Relaxed structures from a DFT study of the reaction O-H* + FeCp2 → O-Fe(C5H5)* + CpH (first ligand exchange) on α-cristobalite SiO2(101) with 4.9 single silanols per nm²

They can include metastable forms and reference structures, such as a clean host or a free molecule. Learned potentials proposed many of the starting structures, and made any amorphous part.

A slab (C5FeH20O64Si32), relaxed in r2SCAN+rVV10 with the first 40 atoms held:
122
Lattice="12.8567 0 0 -2.0524 12.6918 0 0 0 27.5" pbc="T T F"
H 7.08 2.814 6
H 3.353 5.987 6
H -0.375 9.16 6
H 8.755 12.333 6
H 1.73 0.184 6.474
H 10.859 3.357 6.474
H 7.132 6.53 6.474
H 3.405 9.703 6.474
O 5.86 1.102 7.332
O 2.133 4.275 7.332
O 11.262 7.448 7.332
O 7.535 10.621 7.332
Si 6.589 2.542 7.355
Si 2.862 5.715 7.355
Si -0.866 8.888 7.355
Si 8.264 12.061 7.355
Si 2.254 0.295 7.843
O 9.267 0.518 7.773
Si 11.383 3.467 7.843
O 5.539 3.691 7.773
Si 7.656 6.64 7.843
O 1.812 6.864 7.773
Si 3.929 9.813 7.843
O 10.941 10.037 7.773
O 0 2.816 7.898
O 9.129 5.989 7.898
O 5.402 9.162 7.898
O 1.675 12.335 7.898
Si 5.232 0.017 8.345
O 2.383 1.84 8.29
Si 1.505 3.19 8.345
O 11.512 5.013 8.29
Si 10.634 6.363 8.345
O 7.785 8.186 8.29
Si 6.907 9.536 8.345
O 4.058 11.358 8.29
O 7.806 2.577 8.414
O 4.078 5.75 8.414
O 0.351 8.923 8.414
O 9.481 12.096 8.414
Si 9.104 1.717 8.857
O 10.406 2.673 8.865
Si 5.378 4.893 8.856
O 6.681 5.847 8.864
Si 1.65 8.067 8.855
O 2.956 9.017 8.862
Si 10.783 11.237 8.856
O -0.778 12.199 8.861
O 5.246 0.683 9.808
O 1.515 3.826 9.827
O 10.639 6.994 9.829
O 6.939 10.183 9.818
O 8.906 1.145 10.361
O 5.186 4.35 10.369
O 1.449 7.506 10.356
O 10.614 10.661 10.356
Si 4.537 0.439 11.232
O 0.003 2.206 11.247
O 5.465 8.516 11.217
Si 6.248 9.934 11.244
O 1.71 11.718 11.202
Si 0.819 3.607 11.261
O 9.169 5.35 11.265
Si 9.957 6.768 11.268
O 5.209 11.137 11.546
O 3.535 1.664 11.551
O -0.175 4.839 11.578
O 8.945 7.986 11.59
Si 9.348 1.349 11.908
Si 5.619 4.559 11.917
Si 1.9 7.754 11.895
Si 11.079 10.891 11.897
O 10.822 0.764 12.185
O 7.09 3.962 12.195
O 3.371 7.134 12.15
O -0.309 10.315 12.193
O -1.706 12.468 12.244
O 5.726 0.492 12.34
O 9.434 2.914 12.291
O 5.726 6.123 12.319
O 2.034 9.311 12.265
Si 12.374 1.148 12.385
O 1.966 3.611 12.404
Si 8.644 4.317 12.408
O 11.112 6.798 12.402
Si 4.914 7.515 12.376
O 7.394 9.974 12.385
Si 1.251 10.728 12.434
Si 3.297 2.748 12.731
Si -0.41 5.948 12.739
Si 8.726 9.117 12.734
Si 4.949 12.265 12.67
O 8.295 0.527 12.841
O 4.555 3.762 12.841
O 0.847 6.958 12.837
O 9.998 10.108 12.824
O -0.228 1.825 13.849
O 5.139 8.277 13.811
O 1.603 11.45 13.799
O 8.902 4.995 13.868
O 4.518 11.451 14.049
O 2.968 1.972 14.125
O -0.751 5.204 14.149
H 4.76 10.511 14.08
H 3.314 1.07 14.218
H 0.69 1.792 14.154
H 9.818 4.973 14.178
H 6.044 8.236 14.154
O 8.366 8.4 14.154
H -0.368 4.332 14.298
H 8.751 7.534 14.326
Fe 2.78 11.767 15.203
H 4.856 1.634 16.227
H 2.6 0.149 16.398
C 4.804 0.59 16.499
C 1.553 12.497 16.592
H 6.953 0.03 16.72
C 3.861 12.436 16.782
H 1.279 10.305 16.926
C 1.938 11.159 16.882
C 3.369 11.119 16.996
H 3.965 10.235 17.166

A slab (C5FeH20O64Si32), relaxed in r2SCAN+rVV10 with the first 40 atoms held:
122
Lattice="12.8567 0 0 -2.0524 12.6918 0 0 0 27.5" pbc="T T F"
H 7.08 2.814 6
H 3.353 5.987 6
H -0.375 9.16 6
H 8.755 12.333 6
H 1.73 0.184 6.474
H 10.859 3.357 6.474
H 7.132 6.53 6.474
H 3.405 9.703 6.474
O 5.86 1.102 7.332
O 2.133 4.275 7.332
O 11.262 7.448 7.332
O 7.535 10.621 7.332
Si 6.589 2.542 7.355
Si 2.862 5.715 7.355
Si -0.866 8.888 7.355
Si 8.264 12.061 7.355
Si 2.254 0.295 7.843
O 9.267 0.518 7.773
Si 11.383 3.467 7.843
O 5.539 3.691 7.773
Si 7.656 6.64 7.843
O 1.812 6.864 7.773
Si 3.929 9.813 7.843
O 10.941 10.037 7.773
O 0 2.816 7.898
O 9.129 5.989 7.898
O 5.402 9.162 7.898
O 1.675 12.335 7.898
Si 5.232 0.017 8.345
O 2.383 1.84 8.29
Si 1.505 3.19 8.345
O 11.512 5.013 8.29
Si 10.634 6.363 8.345
O 7.785 8.186 8.29
Si 6.907 9.536 8.345
O 4.058 11.358 8.29
O 7.806 2.577 8.414
O 4.078 5.75 8.414
O 0.351 8.923 8.414
O 9.481 12.096 8.414
Si 9.104 1.718 8.856
O 10.406 2.674 8.865
Si 5.377 4.893 8.857
O 6.681 5.846 8.864
Si 1.65 8.068 8.857
O 2.957 9.017 8.862
Si 10.781 11.237 8.855
O -0.777 12.198 8.862
O 5.256 0.678 9.81
O 1.516 3.824 9.829
O 10.639 6.993 9.83
O 6.942 10.178 9.82
O 8.907 1.144 10.359
O 5.182 4.348 10.369
O 1.451 7.524 10.366
O 10.598 10.662 10.353
Si 4.539 0.42 11.227
O 0.003 2.202 11.246
O 5.472 8.503 11.219
Si 6.25 9.924 11.245
O 1.718 11.696 11.18
Si 0.824 3.6 11.264
O 9.167 5.346 11.262
Si 9.957 6.763 11.268
O 3.533 1.643 11.541
O 5.21 11.126 11.544
O -0.165 4.834 11.585
O 8.944 7.98 11.592
Si 9.35 1.349 11.905
Si 5.613 4.547 11.919
Si 1.897 7.767 11.908
Si 11.07 10.887 11.891
O 10.822 0.761 12.183
O 7.088 3.956 12.191
O 3.368 7.146 12.161
O -0.318 10.304 12.165
O -1.708 12.463 12.244
O 5.721 0.467 12.345
O 9.435 2.912 12.291
O 5.712 6.109 12.33
O 2.027 9.319 12.303
Si 12.374 1.145 12.384
O 1.972 3.592 12.406
Si 8.642 4.314 12.405
O 11.111 6.79 12.402
Si 4.915 7.509 12.382
O 7.393 9.968 12.388
Si 1.232 10.737 12.428
Si 3.298 2.718 12.729
Si -0.408 5.945 12.743
Si 8.725 9.11 12.737
Si 4.956 12.256 12.666
O 8.295 0.525 12.834
O 4.555 3.735 12.84
O 0.844 6.961 12.842
O 9.995 10.104 12.825
O -0.229 1.819 13.849
O 5.154 8.274 13.814
O 1.536 11.511 13.776
O 8.897 4.994 13.865
H 3.243 0.984 14.139
O 2.98 1.92 14.113
H 4.825 10.507 14.091
O 4.55 11.439 14.055
H 0.688 1.784 14.156
H 9.813 4.97 14.177
O -0.749 5.202 14.154
H 6.059 8.222 14.154
O 8.367 8.392 14.156
H -0.365 4.331 14.303
H 8.749 7.525 14.325
Fe 2.788 11.701 15.181
H 4.843 1.598 16.438
H 2.604 0.108 16.488
C 4.791 0.542 16.654
C 1.553 12.446 16.682
C 3.834 12.372 16.905
H 4.875 12.658 16.884
H 1.248 10.255 17.022
C 1.922 11.095 16.957
C 3.339 11.05 17.09
H 3.933 10.171 17.288

A slab (C5FeH20O64Si32, net moment 4 μB), relaxed in r2SCAN+rVV10 with the first 40 atoms held:
122
Lattice="12.8567 0 0 -2.0524 12.6918 0 0 0 27.5" pbc="T T F"
H 7.08 2.814 6
H 3.353 5.987 6
H -0.375 9.16 6
H 8.755 12.333 6
H 1.73 0.184 6.474
H 10.859 3.357 6.474
H 7.132 6.53 6.474
H 3.405 9.703 6.474
O 5.86 1.102 7.332
O 2.133 4.275 7.332
O 11.262 7.448 7.332
O 7.535 10.621 7.332
Si 6.589 2.542 7.355
Si 2.862 5.715 7.355
Si -0.866 8.888 7.355
Si 8.264 12.061 7.355
Si 2.254 0.295 7.843
O 9.267 0.518 7.773
Si 11.383 3.467 7.843
O 5.539 3.691 7.773
Si 7.656 6.64 7.843
O 1.812 6.864 7.773
Si 3.929 9.813 7.843
O 10.941 10.037 7.773
O 0 2.816 7.898
O 9.129 5.989 7.898
O 5.402 9.162 7.898
O 1.675 12.335 7.898
Si 5.232 0.017 8.345
O 2.383 1.84 8.29
Si 1.505 3.19 8.345
O 11.512 5.013 8.29
Si 10.634 6.363 8.345
O 7.785 8.186 8.29
Si 6.907 9.536 8.345
O 4.058 11.358 8.29
O 7.806 2.577 8.414
O 4.078 5.75 8.414
O 0.351 8.923 8.414
O 9.481 12.096 8.414
Si 9.106 1.719 8.853
O 10.407 2.676 8.865
Si 5.378 4.894 8.855
O 6.681 5.848 8.863
Si 1.65 8.065 8.854
O 2.954 9.019 8.862
Si 10.78 11.236 8.854
O -0.777 12.195 8.862
O 5.231 0.653 9.832
O 1.517 3.837 9.82
O 10.648 7.004 9.824
O 6.945 10.182 9.818
O 1.457 7.48 10.347
O 10.58 10.658 10.348
O 8.922 1.146 10.356
O 5.194 4.342 10.364
O 0.056 2.182 11.244
O 9.186 5.352 11.248
O 5.457 8.521 11.207
Si 6.254 9.929 11.243
Si 4.547 0.422 11.276
Si 0.834 3.603 11.257
Si 9.971 6.771 11.263
O 1.704 11.71 11.263
O 3.57 1.658 11.63
O -0.186 4.812 11.582
O 8.952 7.98 11.591
O 5.229 11.143 11.551
Si 9.39 1.361 11.893
Si 5.653 4.563 11.903
Si 1.915 7.721 11.884
Si 11.065 10.866 11.883
O 3.39 7.109 12.14
O -0.333 10.241 12.126
O 10.859 0.764 12.165
O 7.12 3.952 12.172
O 2.038 9.281 12.239
O -1.68 12.437 12.242
O 9.481 2.926 12.272
O 5.768 6.129 12.288
O 5.736 0.439 12.394
Si 12.415 1.128 12.382
O 1.995 3.642 12.381
Si 8.672 4.317 12.392
O 11.126 6.795 12.396
Si 4.93 7.506 12.365
O 7.393 9.958 12.39
Si 1.207 10.666 12.429
Si -0.405 5.931 12.737
Si 8.724 9.102 12.74
Si 5.01 12.263 12.688
O 8.33 0.557 12.828
Si 3.318 2.794 12.76
O 4.594 3.785 12.847
O 0.867 6.922 12.828
O 9.989 10.101 12.829
O -0.19 1.801 13.845
O 5.161 8.252 13.805
O 8.921 4.996 13.853
O 1.471 11.309 13.852
H 4.899 10.537 14.144
O 4.678 11.481 14.108
H 0.725 1.767 14.162
O 2.931 2.136 14.195
H 9.834 4.968 14.171
O -0.758 5.2 14.151
H 6.062 8.191 14.154
O 8.366 8.379 14.156
H -0.349 4.346 14.327
H 8.755 7.514 14.327
H 3.504 1.454 14.579
Fe 2.698 11.892 15.099
H 4.767 1.94 16.332
H 6.915 0.344 16.625
C 4.747 0.89 16.584
C 5.886 0.055 16.779
C 3.595 0.127 16.922
H 2.572 0.465 16.857
C 3.378 11.469 17.201
C 1.964 11.523 17.291
H 3.997 10.617 17.439
H 1.317 10.699 17.55

A slab (C5FeH20O64Si32), relaxed in r2SCAN+rVV10 with the first 40 atoms held:
122
Lattice="12.8567 0 0 -2.0524 12.6918 0 0 0 27.5" pbc="T T F"
H 7.08 2.814 6
H 3.353 5.987 6
H -0.375 9.16 6
H 8.755 12.333 6
H 1.73 0.184 6.474
H 10.859 3.357 6.474
H 7.132 6.53 6.474
H 3.405 9.703 6.474
O 5.86 1.102 7.332
O 2.133 4.275 7.332
O 11.262 7.448 7.332
O 7.535 10.621 7.332
Si 6.589 2.542 7.355
Si 2.862 5.715 7.355
Si -0.866 8.888 7.355
Si 8.264 12.061 7.355
Si 2.254 0.295 7.843
O 9.267 0.518 7.773
Si 11.383 3.467 7.843
O 5.539 3.691 7.773
Si 7.656 6.64 7.843
O 1.812 6.864 7.773
Si 3.929 9.813 7.843
O 10.941 10.037 7.773
O 0 2.816 7.898
O 9.129 5.989 7.898
O 5.402 9.162 7.898
O 1.675 12.335 7.898
Si 5.232 0.017 8.345
O 2.383 1.84 8.29
Si 1.505 3.19 8.345
O 11.512 5.013 8.29
Si 10.634 6.363 8.345
O 7.785 8.186 8.29
Si 6.907 9.536 8.345
O 4.058 11.358 8.29
O 7.806 2.577 8.414
O 4.078 5.75 8.414
O 0.351 8.923 8.414
O 9.481 12.096 8.414
Si 9.102 1.716 8.862
O 10.406 2.673 8.862
Si 5.379 4.895 8.854
O 6.682 5.848 8.864
Si 1.652 8.066 8.853
O 2.953 9.02 8.863
Si 10.778 11.239 8.853
O -0.776 12.192 8.863
O 5.252 0.653 9.827
O 1.513 3.822 9.829
O 10.643 6.999 9.827
O 6.96 10.192 9.805
O 8.898 1.157 10.364
O 5.181 4.366 10.37
O 1.474 7.497 10.359
O 10.574 10.67 10.354
O 5.407 8.578 11.171
Si 6.21 9.998 11.21
O 1.636 11.754 11.22
Si 4.566 0.432 11.267
O -0.004 2.203 11.25
Si 0.819 3.6 11.263
O 9.179 5.344 11.257
Si 9.955 6.767 11.263
O 5.212 11.226 11.448
O 3.598 1.693 11.574
O -0.169 4.84 11.581
O 8.933 7.978 11.579
Si 9.303 1.343 11.925
Si 5.614 4.607 11.913
Si 1.89 7.761 11.901
Si 11.001 10.899 11.9
O 10.793 0.776 12.186
O 7.077 4.009 12.204
O 3.367 7.195 12.233
O 1.987 9.333 12.238
O -0.387 10.302 12.186
O 9.404 2.915 12.308
O 5.727 6.184 12.28
Si 4.921 7.575 12.342
O -1.749 12.467 12.267
O 5.683 0.373 12.426
Si 12.339 1.16 12.392
O 1.967 3.604 12.403
Si 8.64 4.327 12.41
O 11.111 6.802 12.397
O 7.356 9.977 12.353
Si 1.158 10.713 12.37
Si 3.32 2.78 12.74
Si -0.416 5.946 12.739
Si 8.669 9.111 12.709
O 4.54 3.841 12.848
O 0.837 6.968 12.842
O 9.94 10.102 12.831
Si 4.96 12.169 12.768
O 8.259 0.534 12.851
O -0.262 1.849 13.85
O 5.255 8.345 13.773
O 1.419 11.393 13.83
O 8.897 5.036 13.859
H 6.203 8.349 14.011
O 4.709 11.27 14.041
O 3.006 2.022 14.148
O 8.256 8.371 14.11
H 2.338 11.32 14.138
H 0.646 1.797 14.177
H 9.807 4.998 14.184
O -0.748 5.205 14.151
H 3.366 1.135 14.256
H -0.4 4.315 14.281
H 8.617 7.49 14.269
Fe 4.341 9.763 15.071
H 1.718 9.001 15.471
H 3.664 7.211 15.923
C 2.653 9.197 15.975
C 3.675 8.244 16.237
H 2.556 11.406 16.397
C 3.099 10.475 16.459
C 4.777 8.923 16.828
C 4.415 10.305 16.969
H 5.733 8.49 17.081
H 5.063 11.094 17.322

A slab (C5FeH20O64Si32), relaxed in r2SCAN+rVV10 with the first 40 atoms held:
122
Lattice="12.8567 0 0 -2.0524 12.6918 0 0 0 27.5" pbc="T T F"
H 7.08 2.814 6
H 3.353 5.987 6
H -0.375 9.16 6
H 8.755 12.333 6
H 1.73 0.184 6.474
H 10.859 3.357 6.474
H 7.132 6.53 6.474
H 3.405 9.703 6.474
O 5.86 1.102 7.332
O 2.133 4.275 7.332
O 11.262 7.448 7.332
O 7.535 10.621 7.332
Si 6.589 2.542 7.355
Si 2.862 5.715 7.355
Si -0.866 8.888 7.355
Si 8.264 12.061 7.355
Si 2.254 0.295 7.843
O 9.267 0.518 7.773
Si 11.383 3.467 7.843
O 5.539 3.691 7.773
Si 7.656 6.64 7.843
O 1.812 6.864 7.773
Si 3.929 9.813 7.843
O 10.941 10.037 7.773
O 0 2.816 7.898
O 9.129 5.989 7.898
O 5.402 9.162 7.898
O 1.675 12.335 7.898
Si 5.232 0.017 8.345
O 2.383 1.84 8.29
Si 1.505 3.19 8.345
O 11.512 5.013 8.29
Si 10.634 6.363 8.345
O 7.785 8.186 8.29
Si 6.907 9.536 8.345
O 4.058 11.358 8.29
O 7.806 2.577 8.414
O 4.078 5.75 8.414
O 0.351 8.923 8.414
O 9.481 12.096 8.414
Si 9.102 1.716 8.862
O 10.406 2.673 8.862
Si 5.379 4.894 8.852
O 6.681 5.848 8.864
Si 1.652 8.067 8.853
O 2.954 9.02 8.863
Si 10.778 11.239 8.854
O -0.776 12.193 8.863
O 5.252 0.659 9.823
O 1.513 3.823 9.829
O 10.645 6.999 9.827
O 6.95 10.193 9.806
O 8.898 1.157 10.364
O 5.18 4.353 10.364
O 1.479 7.501 10.362
O 10.576 10.671 10.355
O 5.41 8.579 11.183
Si 6.21 10.001 11.217
O 1.652 11.749 11.215
Si 4.567 0.436 11.262
O -0.003 2.203 11.251
Si 0.819 3.6 11.263
O 9.177 5.346 11.255
Si 9.957 6.766 11.262
O 5.21 11.223 11.471
O 3.585 1.687 11.567
O -0.169 4.84 11.58
O 8.936 7.979 11.576
Si 9.305 1.344 11.925
Si 5.617 4.59 11.905
Si 1.893 7.762 11.906
Si 11.006 10.899 11.9
O 10.794 0.773 12.183
O 7.081 3.996 12.196
O 3.371 7.194 12.241
O 1.991 9.333 12.249
O -0.379 10.307 12.183
O 9.415 2.917 12.303
O 5.729 6.169 12.263
Si 4.928 7.56 12.34
O -1.747 12.467 12.269
O 5.687 0.396 12.417
Si 12.339 1.16 12.392
O 1.967 3.606 12.403
Si 8.642 4.324 12.406
O 11.111 6.801 12.397
O 7.362 9.98 12.354
Si 1.166 10.717 12.369
Si 3.317 2.773 12.737
Si -0.415 5.945 12.739
Si 8.674 9.111 12.707
O 4.543 3.828 12.844
O 0.838 6.968 12.843
O 9.948 10.098 12.832
Si 4.953 12.183 12.78
O 8.26 0.543 12.853
O -0.263 1.849 13.85
O 5.282 8.303 13.783
O 1.425 11.409 13.824
O 8.892 5.034 13.855
H 6.234 8.304 14.008
O 3.002 2.014 14.143
O 8.256 8.366 14.106
H 2.347 11.349 14.127
O 4.681 11.309 14.063
H 3.357 1.124 14.247
H 0.644 1.795 14.178
H 9.8 4.991 14.187
O -0.745 5.204 14.152
H -0.4 4.313 14.279
H 8.627 7.491 14.269
Fe 4.346 9.728 15.039
H 1.597 8.965 15.5
H 3.514 7.144 15.94
C 2.535 9.14 16.004
C 3.542 8.177 16.254
C 3.001 10.39 16.502
H 2.471 11.329 16.45
C 4.633 8.819 16.906
C 4.296 10.192 17.064
H 5.555 8.35 17.215
H 4.921 10.957 17.499

A slab (C5FeH20O64Si32, net moment 4 μB), relaxed in r2SCAN+rVV10 with the first 40 atoms held:
122
Lattice="12.8567 0 0 -2.0524 12.6918 0 0 0 27.5" pbc="T T F"
H 7.08 2.814 6
H 3.353 5.987 6
H -0.375 9.16 6
H 8.755 12.333 6
H 1.73 0.184 6.474
H 10.859 3.357 6.474
H 7.132 6.53 6.474
H 3.405 9.703 6.474
O 5.86 1.102 7.332
O 2.133 4.275 7.332
O 11.262 7.448 7.332
O 7.535 10.621 7.332
Si 6.589 2.542 7.355
Si 2.862 5.715 7.355
Si -0.866 8.888 7.355
Si 8.264 12.061 7.355
Si 2.254 0.295 7.843
O 9.267 0.518 7.773
Si 11.383 3.467 7.843
O 5.539 3.691 7.773
Si 7.656 6.64 7.843
O 1.812 6.864 7.773
Si 3.929 9.813 7.843
O 10.941 10.037 7.773
O 0 2.816 7.898
O 9.129 5.989 7.898
O 5.402 9.162 7.898
O 1.675 12.335 7.898
Si 5.232 0.017 8.345
O 2.383 1.84 8.29
Si 1.505 3.19 8.345
O 11.512 5.013 8.29
Si 10.634 6.363 8.345
O 7.785 8.186 8.29
Si 6.907 9.536 8.345
O 4.058 11.358 8.29
O 7.806 2.577 8.414
O 4.078 5.75 8.414
O 0.351 8.923 8.414
O 9.481 12.096 8.414
Si 9.105 1.718 8.857
O 10.407 2.676 8.862
Si 5.379 4.892 8.852
O 6.68 5.849 8.865
Si 1.652 8.068 8.855
O 2.955 9.02 8.864
Si 10.775 11.238 8.851
O -0.775 12.188 8.865
O 5.259 0.637 9.833
O 1.522 3.824 9.828
O 10.657 7.005 9.823
O 6.937 10.185 9.813
O 10.532 10.667 10.342
O 8.919 1.154 10.357
O 5.184 4.329 10.355
O 1.478 7.523 10.373
O 0.06 2.163 11.249
O 9.188 5.343 11.23
O 5.432 8.564 11.222
Si 6.231 9.986 11.242
O 1.688 11.714 11.247
Si 4.592 0.407 11.282
Si 0.85 3.578 11.269
Si 9.973 6.759 11.258
O 5.234 11.207 11.529
O 3.598 1.649 11.585
O -0.158 4.798 11.599
O 8.95 7.965 11.582
Si 9.36 1.358 11.905
Si 5.644 4.551 11.891
Si 1.906 7.742 11.92
Si 11.015 10.861 11.874
O -0.37 10.231 12.054
O 10.84 0.761 12.158
O 7.115 3.957 12.159
O 5.753 6.129 12.245
O 3.385 7.162 12.221
O 9.483 2.93 12.275
Si 4.946 7.513 12.35
O 2.006 9.304 12.33
O -1.708 12.421 12.269
O 5.718 0.39 12.433
Si 12.389 1.122 12.386
O 2.007 3.597 12.4
Si 8.669 4.314 12.381
O 11.129 6.777 12.391
O 7.393 9.966 12.366
Si 1.146 10.677 12.368
Si 3.343 2.748 12.745
Si -0.404 5.916 12.745
Si 8.697 9.089 12.722
O 8.302 0.589 12.84
O 4.585 3.784 12.843
O 0.856 6.93 12.846
O 9.98 10.067 12.838
Si 5.01 12.224 12.798
O -0.221 1.807 13.847
O 8.901 5.025 13.833
O 5.26 8.205 13.823
O 1.268 11.402 13.821
H 6.206 8.235 14.062
O 8.285 8.343 14.119
O 4.844 11.399 14.137
H 0.685 1.755 14.18
O 3.017 2.001 14.155
H 9.802 4.971 14.18
O -0.746 5.191 14.163
H 3.378 1.113 14.269
H -0.386 4.309 14.311
H 8.656 7.467 14.279
H 1.918 11.021 14.431
Fe 4.274 9.857 14.977
H 1.409 9.012 15.52
H 3.403 7.251 15.877
C 2.344 9.211 16.024
C 3.39 8.27 16.233
C 2.711 10.417 16.677
H 2.131 11.329 16.706
C 4.414 8.907 16.989
H 5.331 8.453 17.334
C 3.986 10.233 17.259
H 4.555 10.985 17.784

A slab (C5FeH20O64Si32), relaxed in r2SCAN+rVV10 with the first 40 atoms held:
122
Lattice="12.8567 0 0 -2.0524 12.6918 0 0 0 27.5" pbc="T T F"
H 7.08 2.814 6
H 3.353 5.987 6
H -0.375 9.16 6
H 8.755 12.333 6
H 1.73 0.184 6.474
H 10.859 3.357 6.474
H 7.132 6.53 6.474
H 3.405 9.703 6.474
O 5.86 1.102 7.332
O 2.133 4.275 7.332
O 11.262 7.448 7.332
O 7.535 10.621 7.332
Si 6.589 2.542 7.355
Si 2.862 5.715 7.355
Si -0.866 8.888 7.355
Si 8.264 12.061 7.355
Si 2.254 0.294 7.843
O 9.266 0.518 7.774
Si 11.383 3.467 7.843
O 5.539 3.691 7.774
Si 7.656 6.64 7.843
O 1.812 6.864 7.774
Si 3.929 9.813 7.843
O 10.942 10.037 7.774
O 0 2.816 7.898
O 9.129 5.989 7.898
O 5.402 9.162 7.898
O 1.675 12.335 7.898
Si 5.232 0.017 8.345
O 2.383 1.84 8.29
Si 1.505 3.19 8.345
O 11.512 5.013 8.29
Si 10.634 6.363 8.345
O 7.785 8.186 8.29
Si 6.907 9.536 8.345
O 4.058 11.358 8.29
O 7.806 2.577 8.414
O 4.078 5.75 8.414
O 0.351 8.923 8.414
O 9.48 12.096 8.414
Si 9.104 1.719 8.853
O 10.406 2.675 8.865
Si 5.377 4.89 8.853
O 6.678 5.848 8.864
Si 1.652 8.067 8.857
O 2.956 9.019 8.862
Si 10.783 11.238 8.855
O -0.779 12.199 8.861
O 5.266 0.7 9.796
O 1.518 3.823 9.831
O 10.644 7.001 9.826
O 6.896 10.177 9.829
O 5.183 4.299 10.345
O 8.916 1.147 10.357
O 1.474 7.507 10.364
O 10.609 10.663 10.355
O 1.697 11.724 11.125
Si 4.525 0.446 11.198
O -0.015 2.234 11.259
Si 0.83 3.618 11.272
O 9.141 5.385 11.254
Si 9.953 6.788 11.262
O 5.446 8.545 11.293
Si 6.231 9.959 11.279
O 3.51 1.665 11.496
O -0.141 4.869 11.588
O 8.956 8.02 11.58
O 5.21 11.171 11.619
Si 9.364 1.384 11.896
Si 5.618 4.519 11.889
Si 1.91 7.778 11.904
Si 11.079 10.908 11.89
O 10.823 0.775 12.197
O 9.473 2.954 12.25
O 7.096 3.935 12.172
O 5.719 6.09 12.235
O 3.366 7.151 12.218
O 2.036 9.342 12.245
O -0.307 10.336 12.186
O -1.702 12.487 12.224
O 5.695 0.51 12.322
Si 12.376 1.163 12.391
O 1.972 3.592 12.422
Si 8.64 4.33 12.387
O 11.103 6.802 12.401
Si 4.928 7.483 12.414
O 7.406 10.005 12.394
Si 1.254 10.764 12.384
Si 3.301 2.71 12.717
Si -0.404 5.975 12.743
Si 8.734 9.141 12.731
Si 4.942 12.347 12.693
O 8.291 0.604 12.84
O 4.561 3.725 12.825
O 0.833 7.01 12.847
O 10.008 10.13 12.832
O 1.659 11.551 13.705
O -0.22 1.813 13.863
O 8.886 4.999 13.854
O 5.216 8.097 13.894
H 3.297 0.943 14.085
O 3.012 1.874 14.083
O 8.378 8.411 14.147
H 0.696 1.762 14.172
H 9.798 4.966 14.174
O -0.739 5.237 14.158
H 6.147 8.116 14.159
O 4.541 11.669 14.158
H -0.325 4.385 14.327
H 8.78 7.553 14.32
H 5.234 11.17 14.603
Fe 2.791 10.938 15.084
H 2.921 8.215 15.232
H 0.56 9.471 15.63
C 2.762 9.103 15.824
C 1.513 9.766 16.044
H 4.843 9.622 16.458
C 3.789 9.862 16.468
C 1.778 10.959 16.775
C 3.189 11.018 17.039
H 1.057 11.725 17.025
H 3.705 11.827 17.533

A slab (C5FeH20O64Si32), relaxed in r2SCAN+rVV10 with the first 40 atoms held:
122
Lattice="12.8567 0 0 -2.0524 12.6918 0 0 0 27.5" pbc="T T F"
H 7.08 2.814 6
H 3.353 5.987 6
H -0.375 9.16 6
H 8.755 12.333 6
H 1.73 0.184 6.474
H 10.859 3.357 6.474
H 7.132 6.53 6.474
H 3.405 9.703 6.474
O 5.86 1.102 7.332
O 2.133 4.275 7.332
O 11.262 7.448 7.332
O 7.535 10.621 7.332
Si 6.589 2.542 7.355
Si 2.862 5.715 7.355
Si -0.866 8.888 7.355
Si 8.264 12.061 7.355
Si 2.254 0.294 7.843
O 9.266 0.518 7.774
Si 11.383 3.467 7.843
O 5.539 3.691 7.774
Si 7.656 6.64 7.843
O 1.812 6.864 7.774
Si 3.929 9.813 7.843
O 10.942 10.037 7.774
O 0 2.816 7.898
O 9.129 5.989 7.898
O 5.402 9.162 7.898
O 1.675 12.335 7.898
Si 5.232 0.017 8.345
O 2.383 1.84 8.29
Si 1.505 3.19 8.345
O 11.512 5.013 8.29
Si 10.634 6.363 8.345
O 7.785 8.186 8.29
Si 6.907 9.536 8.345
O 4.058 11.358 8.29
O 7.806 2.577 8.414
O 4.078 5.75 8.414
O 0.351 8.923 8.414
O 9.48 12.096 8.414
Si 9.105 1.72 8.852
O 10.406 2.675 8.864
Si 5.376 4.889 8.854
O 6.678 5.848 8.864
Si 1.652 8.067 8.858
O 2.957 9.018 8.862
Si 10.781 11.238 8.854
O -0.778 12.198 8.862
O 5.272 0.693 9.799
O 1.519 3.824 9.831
O 10.645 7.001 9.826
O 6.9 10.174 9.83
O 5.181 4.298 10.345
O 8.918 1.147 10.356
O 1.474 7.518 10.369
O 10.594 10.662 10.352
O 1.702 11.712 11.12
Si 4.528 0.434 11.201
O -0.008 2.228 11.258
Si 0.835 3.613 11.273
O 9.142 5.382 11.251
Si 9.954 6.785 11.262
O 5.449 8.538 11.292
Si 6.234 9.953 11.279
O 3.514 1.654 11.495
O -0.136 4.864 11.593
O 8.956 8.015 11.581
O 5.215 11.166 11.617
Si 9.369 1.384 11.893
Si 5.617 4.512 11.89
Si 1.909 7.783 11.912
Si 11.072 10.902 11.884
O 10.827 0.774 12.194
O 9.477 2.953 12.249
O 7.097 3.931 12.169
O 5.714 6.082 12.24
O 3.366 7.155 12.222
O -0.316 10.319 12.158
O -1.7 12.479 12.223
O 5.694 0.49 12.332
O 2.033 9.346 12.268
Si 12.381 1.158 12.39
O 1.979 3.585 12.42
Si 8.641 4.328 12.384
O 11.104 6.796 12.401
Si 4.929 7.48 12.415
O 7.405 9.999 12.397
Si 1.236 10.764 12.381
Si 3.304 2.697 12.718
Si -0.402 5.972 12.745
Si 8.734 9.134 12.733
Si 4.952 12.341 12.692
O 8.295 0.605 12.835
O 4.565 3.711 12.826
O 10.005 10.126 12.833
O 0.833 7.009 12.85
O 1.596 11.564 13.707
O -0.214 1.807 13.862
O 8.886 5 13.851
O 5.223 8.096 13.893
H 3.269 0.914 14.065
O 3.012 1.855 14.078
O 8.379 8.404 14.15
H 0.701 1.753 14.173
H 9.797 4.964 14.173
O -0.738 5.237 14.161
H 6.154 8.109 14.156
O 4.576 11.658 14.163
H -0.322 4.385 14.333
H 8.778 7.544 14.318
H 5.277 11.147 14.582
Fe 2.796 10.928 15.054
H 2.919 8.076 15.326
H 0.566 9.331 15.694
C 2.758 8.979 15.896
C 1.52 9.641 16.095
H 4.826 9.519 16.518
C 3.771 9.756 16.516
C 1.764 10.832 16.844
C 3.163 10.901 17.108
H 1.023 11.56 17.138
H 3.671 11.684 17.651
